Simulation summary

Q: What does HSE06 on r2SCAN geometries give for glide by [100] on the (001) slip plane of tin dioxide (P4$_{2}$/mnm) (glide plane in the 1.60 Å interlayer gap) (remark: not checked against measurements)?
A: The unstable stacking fault energy (relaxed only along the normal) is 4584 mJ/m².

Task: estimate the r2SCAN+rVV10//rev-vdW-DF2 result for the reaction MoCp(CO)2(NO)(g) + 3 HCOOH(g) → Mo(s) + HCN(g) + 9 CO(g) + 5 H2(g) (remark: this method missed its lab check, putting depositions too far uphill).
Answer: electronic reaction energy 11.02 eV, reaction free energy with each gas at 1 bar (200 °C) 2.02 eV, reaction free energy with each gas at 1 bar (300 °C) 0.47 eV and reaction free energy with each gas at 1 bar (400 °C) -1.09 eV

Task: estimate the LC-ωPBE-D3(BJ)/SMD//B3LYP-D4 result for the aqueous reaction of water with the SiO$_{2}$ model cluster Si(OSiH$_{3}$)$_{2}$(OCH$_{3}$)-OSiH$_{3}$ that breaks the Si–O bond (associative reaction in pure water with 3 more waters included explicitly) (remark: this method missed its lab check; the change with temperature is unreliable).
Answer: log10 of the Eyring rate per bond in s⁻¹ (80 °C, in pure water) -1.3 and log10 of the Eyring rate per bond in s⁻¹ (160 °C, in pure water) -0.6

Q: What does harmonic transition-state theory on RPBE//rev-vdW-DF2 give for AlHCl2(ads) → AlCl2(ads) + H(ads) on IrAl(110) with mixed Al/Ir termination (remark: a bond is so stretched that an adsorbate may be little more than its pieces)?
A: The log10 of the forward rate constant in s⁻¹ (200 °C) is 11.8, the log10 of the forward rate constant in s⁻¹ (300 °C) is 12.1 and the log10 of the forward rate constant in s⁻¹ (400 °C) is 12.2.